| Crystal | Theory | Remark | Result |
|---|---|---|---|
| crystalline TiAlC₂ on an a-ZrO₂ substrate, with 4.5 interfacial O atoms per nm² | r²SCAN | a learned potential made the glass; this method failed its lab check | effective work function 3.841 eV |
| P42/mnm RuO2(101) on I41/a SrZnF4(101) | r2SCAN+rVV10 with HSE06 band edges | this method failed a lab check: a barrier's change between two metals on one substrate | electron barrier 2.86 eV; hole barrier 4.80 eV |